bare Pd(111), Cl atom (in Cl3Si; bonded to Si, and to Pd of the surface) of reacted SiCl4 (split into Cl3Si (on Pd) and Cl (on Pd)), coverage 0.95 per nm²; PBEsol ΔSCF on r2SCAN+rVV10 geometries (remark: not checked against measurements; other products may be lower); BE(Cl 2p3/2) + Φ(adsorbate-free surface) − BE(Cl 2p3/2, Cl bonded to Si in SiCl4 gas) -3.04 eV
hydroxylated hexagonal La2O3(0001) surface at a coverage of 10.0 OH nm⁻², Cl atom (in Cl3Zr; bonded to Zr) of the adsorbed product of the step O-H* + ZrCl4 → O-ZrCl3* + HCl, coverage 0.83 × 10¹⁴ cm⁻²; r2SCAN ΔSCF on r2SCAN+rVV10 geometries (remark: not checked against measurements; one of several forms of this termination; the surface is metastable, as it has a lower form; the product may have lower forms; a little less sure, as it converged slowly); Cl 2p3/2 core-level shift (CLS) from the line of Cl bound to Zr in gas-phase ZrCl4 -4.09 eV; Cl 2p3/2 BE shift due to final-state effects, referenced to Cl bound to Zr in ZrCl4 vapor -0.91 eV
Ru(0001), with a quarter layer of O in hcp hollows (2×2), Cl atom (bonded to Ta, and to 2 Ru of the surface) of intact adsorbed TaCl5, coverage 0.99 per nm²; RPBE ΔSCF on r2SCAN+rVV10 geometries (remark: not checked against measurements); ΔEB(Cl 2p3/2) + Φ(adsorbate-free surface), relative to the average over 5 Cl bonded to Ta in gaseous TaCl5 -1.95 eV
bare Si0.5Ge0.5(100), with buckled dimers (p(2×2)), Cl atom (in Cl5Si2; bonded to Si; Cl-Si 2.10 Å) of reacted Si2Cl6 (split into Cl5Si2 (on Ge) and Cl (on Si)), coverage 0.82 per nm²; PBEsol ΔSCF on r2SCAN+rVV10 geometries (remark: not checked against measurements; one random arrangement of the alloy; other products may be lower); Cl 2p3/2 core-level shift (CLS) from the line of Cl bound to Si in gas-phase Si2Cl6 -1.35 eV
fluorinated wurtzite ZnO(10-10) (F coverage 11.9 nm⁻²), Cl atom (bonded to 2 Zn of the surface) of reacted BCl3 (split into BCl2 (on O) and Cl (on Zn)), coverage 0.75 × 10¹⁴ cm⁻²; r2SCAN ΔSCF on r2SCAN+rVV10 geometries (remark: not checked against measurements; the surface is metastable, as it has a lower form; other products may be lower); Cl 2p3/2 core-level shift (CLS) from the line of Cl bound to B in gas-phase BCl3 -1.13 eV; Cl 2p3/2 binding-energy shift excluding final-state relaxation, relative to Cl bound to B in gaseous BCl3 0.53 eV; Cl 2p3/2 BE shift due to final-state effects, referenced to Cl bound to B in BCl3 vapor -1.66 eV
TaN(100) (cubic, clean, distorted), Cl atom (bonded to Ta of the surface; one of 3 alike) of reacted SnCl4 (split into Cl2Sn (on Ta) and 2 × Cl (on Ta)), coverage 0.65 × 10¹⁴ cm⁻²; RPBE ΔSCF on r2SCAN+rVV10 geometries (remark: not checked against measurements; the thin slab distorts; the surface is metastable, as it has a lower form; the slab is probably too thin, so it may be 0.4 eV off; other products may be lower); BE(Cl 2p3/2) + Φ(adsorbate-free surface) − BE(Cl 2p3/2, Cl bonded to Sn in SnCl4 gas) -4.41 eV
Al2O3(0001) (α phase, clean surface), Cl atom (bonded to Al of the surface) of reacted NbCl5 (split into Cl4Nb (on Al and O) and Cl (on Al)), coverage 0.73 × 10¹⁴ cm⁻²; HSE06 ΔSCF on r2SCAN+rVV10 geometries (remark: not checked against measurements; other products may be lower); Cl 2p3/2 binding energy shift with respect to the mean Cl bonded to Nb in the free NbCl5 molecule (5 atoms) -2.94 eV
bare Cu(100), Cl atom (bonded to 4 Cu of the surface) of reacted SiH2Cl2 (split into ClH2Si (on Cu) and Cl (on Cu)), coverage 0.99 per nm²; r2SCAN ΔSCF on r2SCAN+rVV10 geometries (remark: not checked against measurements; other products may be lower); BE(Cl 2p3/2) + Φ(adsorbate-free surface) − BE(Cl 2p3/2, Cl bonded to Si in SiH2Cl2 gas) -3.15 eV; Cl 2p3/2 BE shift, initial-state part (adsorbate-free surface WF added, reference: Cl bonded to Si in gas-phase SiH2Cl2) 0.28 eV; electronic relaxation part of the work-function-corrected chlorine 2p3/2 XPS shift vs. Cl attached to Si in SiH2Cl2 vapour (Φ of the adsorbate-free surface added) -3.43 eV
hydroxylated anatase TiO2(001), with 4.7 terminal OH per nm², Cl atom (bonded to Zr, and to Ti of the surface; one of 3 alike) of intact adsorbed ZrCl4, coverage 0.78 per nm²; HSE06 ΔSCF on r2SCAN+rVV10 geometries (remark: not checked against measurements; the real surface's full reconstruction is left out); Cl 2p3/2 core-level shift (CLS) from the line of Cl bound to Zr in gas-phase ZrCl4 -1.88 eV
fluorinated monoclinic HfO2(001), with 7.6 bridging F per nm², Cl atom (bonded to Cl) of intact adsorbed Cl2, coverage 0.95 per nm²; r2SCAN ΔSCF on r2SCAN+rVV10 geometries (remark: not checked against measurements; one of several forms of this termination; the surface is metastable, as it has a lower form; less sure, as electrons probably drifted into a level that the hole pulls down); Cl 2p3/2 binding energy shift relative to Cl bonded to Cl in gas-phase Cl2 -2.11 eV; screening contribution to the Cl 2p3/2 binding energy shift vs. Cl bonded to Cl in gaseous Cl2 -2.28 eV
bare β-Si3N4(0001), Cl atom (bonded to Si; Cl-Si 2.20 Å) of intact adsorbed Si2Cl6, coverage 0.67 per nm²; PBEsol ΔSCF on r2SCAN+rVV10 geometries (remark: not checked against measurements; the surface is metastable, as it has a lower form; partly dissociated, with a bond stretched by over 18%; at best metastable, as a reacted form is lower); Cl 2p3/2 core-level shift (CLS) from the line of Cl bound to Si in gas-phase Si2Cl6 -2.71 eV
gaseous chlorodimethylaluminium (AlMe2Cl), Cl atom (bonded to Al), gas phase, single molecule; CCSD(T) with a fixed core hole on r2SCAN+rVV10 geometries (remark: its lab check passed, but lacked some of these elements); Cl 2p3/2 core-level shift (CLS) from the line of Cl bound to H in gas-phase HCl -1.95 eV
pristine tantalum (110) substrate, Cl atom (in Cl3Hf; bonded to Hf) of the adsorbed product of the step HfCl4 → HfCl3* + Cl*, coverage 0.81 × 10¹⁴ cm⁻²; PBEsol ΔSCF on r2SCAN+rVV10 geometries (remark: not checked against measurements; the product may have lower forms; a charge-transfer final state, so the main line may lie higher); BE(Cl 2p3/2) + Φ(adsorbate-free surface) − BE(Cl 2p3/2, Cl bonded to Hf in HfCl4 gas) -2.38 eV
Ir(111), with a quarter layer of O in fcc hollows (2×2), Cl atom (bonded to Si) of intact adsorbed SiCl2, coverage 0.98 per nm²; r2SCAN ΔSCF on r2SCAN+rVV10 geometries (remark: not checked against measurements; a bond of the surface opens); BE(Cl 2p3/2) + Φ(adsorbate-free surface) − BE(Cl 2p3/2, Cl bonded to Si in SiCl2 gas) -1.65 eV; Cl 2p3/2 BE shift, initial-state part (adsorbate-free surface WF added, reference: Cl bonded to Si in gas-phase SiCl2) 0.21 eV; electronic relaxation part of the work-function-corrected chlorine 2p3/2 XPS shift vs. Cl attached to Si in SiCl2 vapour (Φ of the adsorbate-free surface added) -1.86 eV
pristine rhodium (111) substrate, Cl atom (bonded to 3 Rh of the surface; one of 2 alike) of the adsorbed product of the step SiH2Cl* → SiH2* + Cl* (earlier: SiH2Cl2 dissociates at its bond to Cl), coverage 1.01 × 10¹⁴ cm⁻²; r2SCAN ΔSCF on r2SCAN+rVV10 geometries (remark: not checked against measurements; the product may have lower forms); BE(Cl 2p3/2) + Φ(adsorbate-free surface) − BE(Cl 2p3/2, Cl bonded to Si in SiH2Cl2 gas) -2.80 eV; Cl 2p3/2 BE shift, initial-state part (adsorbate-free surface WF added, reference: Cl bonded to Si in gas-phase SiH2Cl2) 0.93 eV; electronic relaxation part of the work-function-corrected chlorine 2p3/2 XPS shift vs. Cl attached to Si in SiH2Cl2 vapour (Φ of the adsorbate-free surface added) -3.73 eV
p(2×2) asymmetric-dimer reconstruction of clean Ge(100), Cl atom (bonded to Al; one of 2 alike) of intact adsorbed AlCl3, coverage 0.78 × 10¹⁴ cm⁻²; r2SCAN ΔSCF on r2SCAN+rVV10 geometries (remark: not checked against measurements); Cl 2p3/2 core-level shift (CLS) from the line of Cl bound to Al in gas-phase AlCl3 -2.83 eV; Cl 2p3/2 binding-energy shift excluding final-state relaxation, relative to Cl bound to Al in gaseous AlCl3 -1.21 eV; Cl 2p3/2 BE shift due to final-state effects, referenced to Cl bound to Al in AlCl3 vapor -1.62 eV